DFT results

AlGa3Sn4Se4 (Pm) | r2SCAN+rVV10+SOC | density of states within about 0.4 eV of the Fermi level 0.204 states/eV per atom
copper(II) hexafluorotitanate (P$\bar{3}$1c, #163) | DFT (r2SCAN) (remark: doubtful: the average over energy may be far from the value at the Fermi level itself, and can even change the other way) | density of states within about 0.4 eV of the Fermi level 0.323 states/eV per atom
Cr$_{2}$TiNbN$_{4}$ (P2/m, #10), up-up-down spin configuration | DFT (LDA) | density of states within about 0.4 eV of the Fermi level 0.567 states/eV per atom | spin polarisation near the Fermi level 1.54 % | largest spin moment on one atom 1.801 μB | energy relative to the parallel start 16.93 meV per Cr atom
Pd$_{2}$Au$_{5}$AgHg (P$\bar{1}$, #2), P$\bar{1}$ atomic arrangement with 100% mixed pairs | DFT-PBEsol | density of states within about 0.4 eV of the Fermi level 0.341 states/eV per atom | energy relative to the Cm order 0.134 meV/atom
NbSn3S5Se3 (Cm) | DFT (LDA) | density of states within about 0.4 eV of the Fermi level 0.324 states/eV per atom
Hf5ZrMnMg5 (Imm2) | DFT-PBEsol | density of states within about 0.4 eV of the Fermi level 0.706 states/eV per atom
ZrNbC (P$\bar{3}$m1, #164), at 5 gigapascals | AM05 | density of states within about 0.4 eV of the Fermi level 0.730 states/eV per atom
WIr$_{2}$Co (I4/mmm, #139), all spins aligned parallel | DFT (r2SCAN) | density of states within about 0.4 eV of the Fermi level 0.555 states/eV per atom | spin polarisation near the Fermi level -21.27 % | largest spin moment on one atom 1.827 μB